DFT results

- SrPdIn (space group P-62m), (10-10) surface, 19.6 Å film: GAM (remark: doubtful: it includes the strain energy of another functional's geometry) γ_surf 0.61 J/m2
- ZrFe2Zn20 (space group Fd-3m): SevenNet-0 (machine-learned potential) Hill-averaged shear modulus GH 26.02 GPa, Young's modulus (Voigt–Reuss–Hill average) 71.78 GPa, C11 126.5 GPa, C12 85.42 GPa, C44 30.49 GPa, Poisson's ratio (Voigt–Reuss–Hill average) 0.379
- Zr-Pd-Ag compound ZrPd₅Ag₂ (space group I4/mmm): PET-MAD-S 1.6 (machine-learned potential) minimum optical phonon frequency ω_min at the Γ point (imaginary modes negative) 94.36 1/cm
- SrPb₃Te₄ (strontium lead telluride) (space group Cmmm), V(Te) (q = 0) (next to 5 Pb and 1 Sr), 32-site supercell, all Δμ = 0 relative to the elemental phases: r2SCAN meta-GGA formation energy E_f 2.72 eV
- Ir4Al (space group I4/m), (101) surface, 9.7 Å film: optPBE-vdW E_vac − EF 5.12 eV
- Sc3InN4 (space group I4/mmm): r2SCAN meta-GGA calculated largest spacing between adjacent energy levels near the Fermi level 0.999 eV, calculated HOMO-LUMO energy gap ΔEHL 0.999 eV
- SrMnZrN₃ (strontium manganese zirconium nitride), (110) thin film, around 9 Å in thickness, indices relative to the ordered structure's axes, outermost Sr exchanged for Ba: r2SCAN meta-GGA magnetic moment per atom 0.39 Bohr magnetons per atom
- Ta-Nb-W compound Ta₂NbW₅ (space group P2/m): PET-MAD-S 1.6 (machine-learned potential) bulk modulus 196 GPa
- Ti₄InSiC₂ (space group P-6m2): vdW-DF2 density of states within about 0.2 eV of the Fermi energy 0.413 states/eV per atom
- LaNiSiN (space group P4/nmm), V(La) (q = 0), 32-atom supercell: PBEsol+DMFT largest persistent d-electron local moment in the paramagnet 0.079 μB, largest instantaneous d-shell moment m_inst 0.992 μB
- RbNbAsO₅Cl(100) slab (space group P4/nmm), 10.0-Å-thick slab: HSE06 hybrid DFT calculated lowest direct bandgap 4.606 eV
- AuO (gold oxide) (space group I4₁/a), (110) surface plane, 7.2-Å-thick slab: WC E_vac − EF 6.18 eV
- Bi2Si2O7 (space group C2/m), (110) surface, 11.1 Å film: HSE06 hybrid DFT electron affinity χ 2.99 eV
- Mg₄HfZr₃Rh₄Ga₄ (space group P-43m): r2SCAN meta-GGA V/N 16.9 A^3/atom
- delafossite silver indium oxide (space group R-3m), Au(In), 1/7 substitution: HSE06 hybrid DFT (remark: doubtful: it includes the strain energy of another functional's geometry) energy of substitution 5.60 eV
- GaAlSe₃ (gallium aluminum selenide) (space group Cmc2₁), two-dimensional (2D) nanosheet, 3L: GW (G₀W₀@r2SCAN) calculated lowest direct bandgap 3.252 eV